Simulation summary

crystal & symmetry & system & functional & remark & net magnetization [μ_B/atom] \\
\hline
Sr2FeTaO6 & P4/mmm & +1% biaxial strain in the (001) plane & HSE & - & 0.50 \\
W2MoVTe8 & P3m1 & +1.5% biaxial strain in the (0001) plane & MS0 & - & 0.08 \\
NbWMo2Co12 & P-6m2 & - & SCAN+rVV10 & - & 0.35 \\
ordered SrMn2Si1.5Ge0.5 & Amm2 & - & BEEF-vdW & - & 0.79 \\
TiTaFeCo & F-43m & -3% biaxial strain in the (001) plane & mBEEF & - & 0.47 \\
AmBr2 & P21/c & - & GGA-PBEsol & - & 2.33 \\
double perovskite Ba2MnWO6 & Fm-3m & - & HSE & not the ground state & 0.50 \\
NaMnAsO4 & I-4 & spins parallel & r²SCAN & - & 0.71 \\
MnCo2 & Fd-3m & - & TM & - & 2.31 \\
LaErNi4Ga2 & P-6m2 & - & r²SCAN & - & 0.37 \\
ZrMnO4 & P21/c & at 6 GPa & LAK & - & 0.00 \\
ordered Mo0.5W0.5Al3 & C2/m & - & GGA-PBEsol & doubtful & 0.01 \\